{"compound": "2-atom W nucleus on F-covered α-Al2O3(0001) with an areal density of 15.3 bridging F atoms per nm²", "system": "lowest flat-lying form", "method": "r²SCAN+rVV10", "remark": "the flat form isn't level", "shortest W-W distance within the cluster [Å]": 2.10, "shortest distance to a surface F atom [Å]": 2.82, "net Bader charge on the cluster [e]": 0.07, "net Hirshfeld spin moment on the cluster [μB]": 0.0, "adhesion energy against the free cluster frozen in this shape (positive if bound) [eV]": 0.30}
{"compound": "a 5-atom W cluster on bare α-MoO3(010)", "system": "lowest heaped or upright form", "method": "r²SCAN+rVV10", "remark": "may include a change of the surface itself; an atom lies within the surface", "shortest W-W distance within the cluster [Å]": 2.43, "shortest distance to a surface O atom [Å]": 1.89, "net Bader charge on the cluster [e]": 6.14, "net Hirshfeld spin moment on the cluster [μB]": 0.2, "adhesion energy against the free cluster frozen in this shape (positive if bound) [eV]": 20.35}
{"compound": "W_6 on θ-TaN(0001) terminated by 1 ML NH at the next N sites", "system": "lowest heaped or upright form", "method": "DFT (PBEsol)", "remark": "an idealized termination", "shortest W-W distance within the cluster [Å]": 2.33, "shortest distance to a surface N atom [Å]": 2.08, "net Bader charge on the cluster [e]": 2.09, "net Hirshfeld spin moment on the cluster [μB]": 0.0, "adhesion energy against the free cluster frozen in this shape (positive if bound) [eV]": 7.83}
{"compound": "tungsten cluster (3 atoms) on SiO2 (α-cristobalite, (101) surface, 4.9 NH2 per nm²)", "system": "lowest heaped or upright form", "method": "r²SCAN+rVV10", "remark": "the surface is metastable, as it has a lower form", "shortest W-W distance within the cluster [Å]": 2.25, "shortest distance to a surface N atom [Å]": 2.25, "net Bader charge on the cluster [e]": -0.04, "net Hirshfeld spin moment on the cluster [μB]": 0.0, "adhesion energy against the free cluster frozen in this shape (positive if bound) [eV]": 2.57}
{"compound": "clean AlN(10-10) surface with an adsorbed W_6 cluster", "system": "lowest heaped or upright form", "method": "r²SCAN+rVV10", "shortest W-W distance within the cluster [Å]": 2.31, "shortest distance to a surface N atom [Å]": 2.00, "net Bader charge on the cluster [e]": 0.44, "net Hirshfeld spin moment on the cluster [μB]": 0.1, "adhesion energy against the free cluster frozen in this shape (positive if bound) [eV]": 11.68}
{"compound": "a 4-atom W cluster on bare TiN(111), ending in Ti", "system": "lowest heaped or upright form", "method": "DFT (PBEsol)", "remark": "includes a change of the slab's own moment; the slab's magnetism may be an artefact", "shortest W-W distance within the cluster [Å]": 2.35, "shortest distance to a surface Ti atom [Å]": 2.64, "net Bader charge on the cluster [e]": -1.85, "net Hirshfeld spin moment on the cluster [μB]": 0.0, "adhesion energy against the free cluster frozen in this shape (positive if bound) [eV]": 13.87}
{"compound": "W cluster with 2 atoms on H-covered Si(111), at one H per top Si atom", "system": "lowest form found, including any reaction with the surface", "method": "r²SCAN+rVV10", "remark": "it reacts with the surface, and a lower structure may well be missing", "shortest W-W distance within the cluster [Å]": 2.26, "shortest distance to a surface H atom [Å]": 1.73, "net Hirshfeld spin moment on the cluster [μB]": 0.0, "adhesion energy against the free cluster frozen in this shape (positive if bound) [eV]": 6.01}